amorphous In-Ga-Zn-O (In:Ga:Zn = 3:1:1), Ga atom (bonded to 4 O at 1.84 to 2.00 Å), quenched structure 4, no defects by HSE06 on r²SCAN geometries (remark: such values missed their lab check; a learned potential made the glass) → gallium-71 quadrupolar coupling C_Q 25.2 MHz
amorphous indium zinc oxide with an atomic In:Zn ratio of 1:3, H atom (of a hydroxyl; nearest O at 0.966 and 2.13 Å; its O has Zn at 1.96 Å (which has 4 O), In at 2.13 Å (6 O)) at interstitial H (charge -1; as a hydroxyl; nearest metals Zn at 2.4 Å, In at 2.5 Å, Zn at 2.6 Å, In at 2.6 Å and Zn at 2.8 Å) by HSE06 on r²SCAN geometries (remark: such values missed their lab check, which had only other elements; a learned potential made the glass; metals trap two of the electrons, and in HSE06 such forms are almost never as stable as charge +1; includes a lasting rearrangement of the glass) → nuclear quadrupole coupling constant C_Q of ²H 0.296 MHz, EFG asymmetry parameter η 0.06
reaction SiH2Cl2* → SiHCl2* + H* on Si-terminated CoSi2(111) precovered with 5.4 SiCl per nm², cell cross-section 1.12 nm^2 by rev-vdW-DF2 → Si-H separation at the saddle point for the dissociating bond 1.70 Å, modulus of the imaginary harmonic frequency of the transition structure on a rigid slab 670 1/cm, Bader charge on the adsorbate in the transition state (net) -0.28 e, zero-point energy contribution to the forward activation barrier -0.08 eV
a-SiO2 (4.1 Si-CH3/nm²), C atom (in a molecule with no bond to the surface; bonded to 2 O and C) of intact adsorbed CF3COOH, 0.69 nm⁻² coverage by r²SCAN+rVV10 (remark: one small patch, and a learned potential made the glass) → distance from C to its nearest bonded O neighbour 1.20 Å, length of the longest carbon–oxygen bond 1.32 Å, bonded C–C distance 1.54 Å, vertical position with respect to the top non-H surface atom prior to adsorption -1.1 Å
the Mo adatom on Si-terminated A15 Mo3Si(110), ideal cut, lowest-energy termination by DFT (PBEsol) (remark: not checked against measurements) → effective energy of formation at 300 °C with respect to the bulk stoichiometric crystal 1.28 eV
TiBr4 adsorbed on hydroxylated anatase TiO2(001), with 4.7 terminal OH per nm², coverage 0.78 per nm², intact by r²SCAN+rVV10 (remark: the real surface's reconstruction is left out) → shortest Br_ads–Ti_surf bond distance 2.75 Å, shortest Ti_ads–O_surf bond distance 1.83 Å, minimum H-bond length, surface O-H···Br (H···acceptor distance) 2.49 Å, largest change in Br–Ti bond distance upon adsorption 0.206 Å
O at an interstitial site in amorphous In-Zn oxide (In:Zn = 5:1 at. ratio), charge -2, as an oxide ion, with O bonded to Zn at 2.01 Å, In at 2.17 Å, In at 2.18 Å, Zn at 2.25 Å by r2SCAN meta-GGA (remark: a learned potential made the glass) → ω_max of the defect (harmonic, host fixed) 444 1/cm, Bader charge q_Bader of that O -1.31 e
GaInO4Zn [P2/m], Al_Zn-Va_Zn associate, Ga and Zn ordered in rows, charge 0, spin 1/2, about C1 symmetry, nucleus: Ga with 5 O at 1.87 to 2.17 Å, 1.9 Å from the atom with the most spin by HSE06 hybrid DFT (remark: this charge is never the stable one) → CQ(⁶⁹Ga) -11.6 MHz, EFG asymmetry parameter η 0.65, Voronoi spin population of the atom -0.009 electrons, l = 0 projected spin population in the atom's PAW sphere -0.006 electrons, local p-channel spin population (PAW-sphere projection) -0.010 electrons, Nd↑ − Nd↓ in the atom's PAW sphere 0.002 electrons
bare (110)-oriented tungsten surface, C atom (bonded to H and 2 N) of intact adsorbed 1,2,4-triazole, 0.88 nm⁻² coverage by PBEsol ΔSCF on r²SCAN+rVV10 geometries (remark: not checked against measurements) → core-level C 1s binding-energy shift (relative to C bonded to H and 2 N in gaseous triazole, 1.32 and 1.36 Å from its heavy neighbours, after adding the adsorbate-free surface's work function) -1.39 eV
O vacancy with added H near the amorphous HfO2/amorphous In2O3 interface, 5.4 angstroms inside the HfO2 (amorphous) from interface 1 by HSE06 hybrid DFT (remark: one site in one model) → net magnetic moment (spin only) in charge state +1 0.00 Bohr magnetons, d_min of the H atom (bond to Hf, q = +1) 2.02 Å, IAO-based partial atomic charge on H at total charge +1 -0.34 e
the reaction CH3N(C)CH2CH2NCH3* → CH3N(C)CH2CH2NCH2* + H* on Al/Ni-terminated NiAl(110) by r²SCAN+rVV10//rev-vdW-DF2 (remark: not checked against measurements) → reaction energy for separately adsorbed reactants and products -0.13 eV
the aqueous cleavage of the Ge-H bond of GeH(GeH3)F-H (a cluster model of germanium) by OH⁻, 3 further explicit waters, etchant at 1 mol/L, associative path by r²SCAN-D4/SMD//B3LYP-D4 (remark: this method missed its lab check; no saddle was found, so a constrained structure stands in for it; in ωB97M-V/SMD it lies below a neighboring minimum, so is no barrier from that side) → ΔG_TS1 relative to the sum of the isolated reactants (Ge–O bond making, T = 25 °C) 28.4 kJ/mol